Simulation summary

compound; symmetry; system; expt.; method; remark; result
Y2PdGa7; P4mm; neutral vacancy on the Ga sublattice (site 5 of 5), 30 atoms per supercell, pure elements as reference; -; PET-MAD-S 1.6 (machine-learned potential); -; formation energy 0.1 eV
Ti3FeCoZn; I4/mmm; -; -; MS-PBEl; -; net magnetic moment 0.2 μB per atom
H4MnO2Br2; C2/m; neutral native Mn interstitial, cell size N_atoms = 36; -; PBEsol+DMFT; not the ground state; "largest lasting moment of a d shell in the paramagnet 4.853 μB; largest instantaneous moment of a d shell 4.867 μB"
(11-20)-oriented Co2NiAl4 surface; R3m; 4.1-Å-thick slab; -; AM05; doubtful; work function 3.9 eV
(11-20)-oriented YHf2N3 surface; P-3m1; 8.1-Å-thick slab; -; DFT-PBEsol; -; density of states within about 0.2 eV of the Fermi level 0.436 states/eV per atom
Hf3Si2; P4/mbm; -; -; rev-vdW-DF2; -; density of states within about 0.4 eV of the Fermi level 0.670 states/eV per atom
ZrS3; P21/m; 2D sheet, 1-layer-thick film; bulk ZrS3 (ZrSe3 type, P21/m): smallest direct gap = 2.57 eV (single crystal, E perpendicular to b, optical absorption); GLLB-SC; -; calculated smallest direct gap 2.275 eV
RuWO5; Pmma; -; -; DFT-PBEsol; -; "density of states within about 0.4 eV of the Fermi level 0.259 states/eV per atom; shear modulus (Hill average) 86.11 GPa; Young's modulus (Hill average) 226.3 GPa; Poisson's ratio (Hill average) 0.314; longitudinal speed of sound in a polycrystal 6.861 km/s; transverse speed of sound in a polycrystal 3.573 km/s"
Sr2MnZnO2S2; Cm; neutral vacancy on the Zn sublattice, cell size N_atoms = 32; -; AK13; -; "net spin moment of the cell 0.000 μB; largest spin moment on one atom 4.346 μB"
VAu3; P63/mmc; -; -; DFT-r2SCAN; not the ground state; calculated band gap 0.0 eV
HfPd9Sn2; P4/mmm; Zn substituting for Sn, 1 in 4; -; WC; doubtful: it includes the strain energy of another functional's geometry; substitution energy 0.4 eV
(001)-oriented ErVO4 surface; I41/a; 5.5-Å-thick slab; -; DFT-PBEsol; -; largest spin moment on one atom 2.853 μB
In4Ga3P3As4; Cm; Zn replacing In (next to 3 As and 1 P), on 1 of 12 sublattice sites; -; DFT-HSE06; doubtful; calculated widest gap near the Fermi level 0.634 eV
Cu3AsSe4; I-42m; Cr replacing As, on 1 of 4 sublattice sites; -; DFT-r2SCAN; -; "density of states within about 0.4 eV of the Fermi level 0.422 states/eV per atom; spin polarisation near the Fermi level 6.07 %; net spin moment of the cell 2.067 μB; largest spin moment on one atom 2.726 μB"
Sc2TiSnN; P4/mmm; Fe substituting for Sn, 12.5% Fe; -; DFT-r2SCAN; doubtful; net spin moment of the cell 1.71 μB
(100)-oriented Ba4PBiO surface; I4mm; 5.1-Å-thick slab; -; HISS+SOC; -; calculated smallest direct gap 0.782 eV
MgCdZn8O10; Cmmm; -; -; DFT-PBEsol; doubtful: it relaxed to a cell whose proportions differ from the given one's by over 8%; volume 10 Å³ per atom
Al3C; R-3m; -; -; AM05; -; density of states within about 0.4 eV of the Fermi level 0.244 states/eV per atom
NaCu4SeS3; P3m1; -; -; DFT-PBEsol; doubtful: the cell and its end members may not have kept one structure; energy of mixing from NaCu4S4 and NaCu4Se4 in the P-3m1 structure -4.986 meV/atom
RuIn3; -; slab model of the (100) surface, about 7 Å thick, with lead in place of the outermost indium; -; HSEsol+SOC; doubtful: this k-mesh is coarse for a metal; work function 4.2 eV
Nb2MoSi2; P4/mbm; -; -; LAK; -; calculated band gap 0.0 eV
CdClI; -; 2D sheet; -; DFT (LDA); -; "calculated widest gap near the Fermi level 2.879 eV; calculated gap between filled and empty levels 2.879 eV"
(101)-oriented Fe2Co2Pd surface; I4/mmm; 10.9-Å-thick slab; -; optB88-vdW; doubtful: it includes the strain energy of another functional's geometry; surface energy 2.4 J/m²
TiMo3W2PtAl; Pm; -; -; DFT-r2SCAN; -; bulk modulus 248 GPa
(100)-oriented Rb2AuCuTe2 surface; C2/m; 8.0-Å-thick slab; -; revTPSS; -; ionization potential 3.5 eV
Pd6Au5Al; Immm; -; -; DFT-HSE06; -; density of states within about 0.4 eV of the Fermi level 0.223 states/eV per atom
AuCu2Ag; P4/mmm; -; -; DFT-r2SCAN; -; density of states within about 0.4 eV of the Fermi level 0.274 states/eV per atom
NbNi2; I4/mmm; -; -; DFT (LDA); doubtful: it includes the strain energy of another functional's geometry; formation energy -0.2 eV per atom
Fe3GaSi2; P6/mmm; neutral interstitial C, cell size N_atoms = 36; -; DFT-PBEsol; doubtful; net spin moment of the cell 21.64 μB
Zn2SSe; Pmc21; Al replacing Zn (site 3 of 4), on 1 of 16 sublattice sites; -; DFT-PBEsol; -; substitution energy 1.0 eV
(100)-oriented Au2Zn2In surface; P4/mbm; 7.8-Å-thick slab; -; rev-vdW-DF2; -; work function 4.7 eV
Be2Hf; P6/mmm; Ti substituting for Hf, 1 in 12; -; DFT-PBEsol; -; density of states within about 0.4 eV of the Fermi level 0.588 states/eV per atom